Calculated properties

When the reaction O-VCl3* + H2O → O-VCl2(OH)* + HCl (co-reactant's ligand exchange; following O-H* + VCl4 → O-VCl3* + HCl; the grafted V is bonded to one O and one OH of the surface) on silanol-terminated SiO2(101) in the α-cristobalite structure, αOH = 4.9 OH/nm² (single silanols only) (1.63 nm² cell) is calculated with r²SCAN+rVV10, the ΔZPE‡ (transition state minus adsorbed state) is -0.13 eV, the zero-point energy correction to the transition-state energy relative to the separated reactants is -0.01 eV, the change in zero-point energy on adsorption, before reaction is 0.12 eV and the zero-point energy correction to the reaction energy from the separated reactants to the separated products is -0.07 eV.
When the etch step (*Ge)SiI3 + HF(g) → *GeH + SiI3F(g) (HF breaking the last Si-Ge back bond) on (111)-oriented germanium in which every top surface atom carries one H atom (1.25 nm² cell) is calculated with r²SCAN+rVV10, the ΔZPE‡ (relative to the adsorbed state) is -0.14 eV, the ZPE correction to the transition-state energy relative to the separated reactants is -0.10 eV, the change in zero-point energy upon adsorption, before reaction is 0.04 eV and the zero-point energy correction to the reaction energy from separated reactants to separated products is 0.01 eV.
When the etch step *AsH + HBr(g) → Br (on 1 In) + *AsH-H (HBr splitting its H-Br bond; once the site has reacted with 1 HBr) on bare In0.5Ga0.5As(110) (1.46 nm² cell) is calculated with r²SCAN+rVV10 (remark: the alloy is an ordered stand-in), the ΔZPE‡ (relative to the adsorbed state) is -0.07 eV, the ZPE correction to the transition-state energy relative to the separated reactants is -0.06 eV, the change in zero-point energy upon adsorption, before reaction is 0.01 eV and the ZPE correction to ΔE_rxn (product relative to separated reactants) is 0.05 eV.
We ran r²SCAN+rVV10 on the reaction H2O(g) → OH* + H* (dissociative adsorption; OH goes to the In atom and H to the P atom) at two bonded surface atoms (bare In and bare P) on clean InP(110) (1.47 nm² cell) and found that its zero-point correction to the barrier height measured from the adsorbed reactants is -0.11 eV, its zero-point energy correction to the transition-state energy relative to the separated reactants is -0.03 eV, its ZPE contribution to the adsorption energy of the intact reactant is 0.09 eV and its ZPVE correction to the reaction energy from separated reactants to the product is -0.02 eV.
When the reaction Bi (adatom) + Si (top layer) → Bi (top layer) + Si (adatom) (an adatom's exchange into the top layer) on clean Si(001)-(2×1) surface, εxx = εyy = −1.5% (2.29 nm² cell) is calculated with r²SCAN+rVV10 (remark: a structure isn't fully relaxed; its electronic state is in doubt), the ZPVE correction to the activation barrier is -0.03 eV.
We ran r²SCAN+rVV10 on the etch step (*Ge)GeF3 + *Ge-F → *Ge + *Ge + GeF4(g) (GeF4 leaving, with a neighbour's F; once the site has reacted with 2 F2) on Si0.5Ge0.5(100) 2×1 with a single F bonded to each dimer atom (1.22 nm² cell) (remark: one random arrangement of the alloy; the saddle covers only a later part of the step) and found that its zero-point vibrational energy correction to the activation barrier is -0.02 eV.
We ran r²SCAN+rVV10 on the reaction N-AlMe(NH2)* + NH3 → N-Al(NH2)2* + CH4 (co-reactant's ligand exchange; following N-H* + AlMe3 → N-AlMe2* + CH4 and then N-AlMe2* + NH3 → N-AlMe(NH2)* + CH4; the grafted Al is bonded to one N and two NH2 of the surface) on β-Si3N4(0001) surface with 6.0 NH2/nm² and 6.0 NH/nm² (1.50 nm² cell) and found that its zero-point correction to the barrier height measured from the adsorbed reactants is -0.08 eV, its zero-point energy correction to the transition-state energy relative to the separated reactants is -0.02 eV, its ZPE contribution to the adsorption energy of the intact reactant is 0.06 eV and its zero-point energy correction to the reaction energy (separated reactants to separated products) is 0.01 eV.
When the reaction Cl* + H* → HCl(g) (recombinative desorption) at two top atoms that face each other across a trough (Si-Cl and Si-H) on otherwise H-saturated Si(110) (1.25 nm² cell) is calculated with r²SCAN+rVV10, the ZPVE correction to the activation barrier is -0.13 eV and the ΔZPE of reaction (to separated products) is -0.08 eV.
We ran r²SCAN+rVV10 on the etch step *ReO3 + *Cl → ReO3Cl(g) (the Re is an adatom, and takes Cl from the terrace) on Re(0001) + 5.7 Cl nm⁻² (terrace) (1.05 nm² cell) and found that its zero-point vibrational energy correction to the activation barrier is -0.01 eV and its ΔZPE of reaction with the products at infinite separation is -0.01 eV.
We ran r²SCAN+rVV10 on the reaction O-H* + InCl3 → O-InCl2* + HCl (first ligand exchange) on amorphous InGaZnO4 with a surface OH density of 6.9 nm⁻² (1.16 nm² cell) (remark: a more strongly bound state lies off this path; one patch of a glass that a learned potential made; the gas binds more strongly elsewhere, from where a barrier would be higher) and found that its zero-point correction to the barrier height measured from the adsorbed reactants is -0.11 eV and its ZPE contribution to the adsorption energy of the intact reactant is 0.04 eV.
We ran r²SCAN+rVV10 on the etch step *Sn + *OH + HF(g) + HF(g) → *Sn-F + HF(g) + H2O(g) (HF turning OH into H2O, with a second HF as the proton's relay) on hydroxylated rutile SnO2(110), with 4.7 terminal OH and 4.7 bridging OH per nm² (1.29 nm² cell) (remark: sensitive to the slab's thickness) and found that its ΔZPE‡ (relative to the adsorbed state) is 0.02 eV, its ZPE correction to the transition-state energy relative to the separated reactants is 0.17 eV, its ZPE contribution to E_coads of both molecules before reaction is 0.15 eV and its zero-point energy correction to the reaction energy from separated reactants to separated products is 0.00 eV.
When the reaction Ti(NMe2)3* → Ti(NMe2)2* + NMe2* (further dissociation; following Ti(NMe2)4 → Ti(NMe2)3* + NMe2*; the grafted Ti is bonded to four W of the surface) on clean W(110) (1.13 nm² cell) is calculated with r²SCAN+rVV10, the ZPVE correction to the activation barrier is -0.03 eV and the ZPE correction to the reaction energy is -0.02 eV.